Compound, Case, Theory, Remark, Result
"amorphous Si3N4 film surface with NH2 and NH site densities of 4.3 and 4.3 nm⁻², respectively", "reaction ZrCl4 → ZrCl3* + Cl*, 1.16 nm² cell", r2SCAN+rVV10, its edge-sharing tetrahedra may be unusually reactive; one patch of a glass that a learned potential made; other bonds change too; the slab has a lower form, interatomic distance across the newly formed Cl–Si bond in the relaxed product 2.07 angstrom
amorphous SiO2 with 1.4 free OH per nm², "ligand transfer O* + SOCl2 → O-SOCl* + Cl*, which hands Cl to a top Si atom (originally bonded to 4 O), 1.45 nm² cell", r2SCAN+rVV10, "one patch of a glass that a learned potential made; the site is in a strained three-membered ring; the surface is metastable, as it has a lower form", new chlorine–silicon bond length in the product 2.05 angstrom; new sulfur–oxygen bond length in the product 1.62 angstrom
otherwise unpassivated Si(001)-(2×1), "reaction SiH2Cl* → SiH2* + Cl* (decomposition of an adsorbed fragment; the group's Cl moves to a surface Si atom that is three or more bonds from its site, and its Si atom bonds to a surface Si atom that is two bonds from its site) at the two atoms of one dimer (Si-SiH2Cl and Si-Cl), 2.36 nm² cell", r2SCAN+rVV10, "a state with two lone dangling bonds may have a lower, spin-polarized form", interatomic distance of the newly created Cl-Si bond in the reaction product 2.08 angstrom; Si-Si bond length of the newly formed bond in the product 2.41 angstrom